With GGA-PBE, we obtain for tetragonal ordered ZnS0.25Se0.5Te0.25 [I-4] (+2.25% uniaxial strain along [100]) an energy relative to the unstrained cell of 1.737 meV/atom and a uniaxial stress, positive in tension of 1.098 GPa.
With LDA, we obtain for zinc-blende GaN [F-43m] (+1.5% uniaxial strain along [111]) an energy relative to the unstrained cell of 2.772 meV/atom and a uniaxial stress, positive in tension of 5.521 GPa.
With PET-OMat-S+D3(BJ) (machine-learned potential), we obtain for Ba2ZrTiO6 [P4/mmm] (+2% biaxial strain in the (100) plane, other dimensions held) an energy relative to the unstrained cell of 12.78 meV/atom and a mean in-plane stress, positive in tension of 7.022 GPa.
Calculations on trigonal ordered Cd0.5Zn0.5S [P3m1] (+3% biaxial strain in the (0001) plane) with PET-MAD-S 1.6 (machine-learned potential) yield an energy relative to the unstrained cell of 13.36 meV/atom and a mean in-plane stress, positive in tension of 3.096 GPa.
With PET-MAD-S 1.6+D3(BJ) (machine-learned potential), we obtain for monoclinic ordered MoS1.25Te0.75 [Pm] (+3% uniaxial strain along [010], other dimensions held) an energy relative to the unstrained cell of 9.320 meV/atom and a uniaxial stress, positive in tension of 4.711 GPa.
With GGA-PBEsol, we obtain for trigonal tin nitride [P31c] (-2.4% uniaxial strain along [1-100]) an energy relative to the unstrained cell of 3.529 meV/atom and a uniaxial stress, positive in tension of -2.630 GPa.
Calculations on rutile magnesium fluoride (-1.5% biaxial strain in the (001) plane) with PET-MAD-S 1.6 (machine-learned potential) yield an energy relative to the unstrained cell of 3.104 meV/atom and a mean in-plane stress, positive in tension of -3.128 GPa.
With r2SCAN+SOC, we obtain for cubic Hg2Nb2O7 [Fd-3m] (+1% biaxial strain in the (001) plane) an energy relative to the unstrained cell of 2.112 meV/atom and a mean in-plane stress, positive in tension of 2.552 GPa.
Calculations on rhombohedral ordered Sn0.5Ge0.5Se [R-3m] (-1% biaxial strain in the (0001) plane) with r²SCAN yield an energy relative to the unstrained cell of 1.461 meV/atom and a mean in-plane stress, positive in tension of -0.959 GPa.
Calculations on tetragonal CoNiSi4 [P4/mmm] (-0.8% uniaxial strain along [100]) with PET-OMAD-S (machine-learned potential) yield an energy relative to the unstrained cell of 0.538 meV/atom and a uniaxial stress, positive in tension of -1.708 GPa.
With SevenNet-l3i5 (machine-learned potential), we obtain for tetragonal Al2GaAs3 [I-4m2] (+1% biaxial strain in the (110) plane) an energy relative to the unstrained cell of 1.280 meV/atom and a mean in-plane stress, positive in tension of 0.862 GPa.
With r²SCAN, we obtain for tetragonal RuIn3 [P42/mnm] (+1.2% biaxial strain in the (001) plane) an energy relative to the unstrained cell of 2.870 meV/atom and a mean in-plane stress, positive in tension of 1.710 GPa.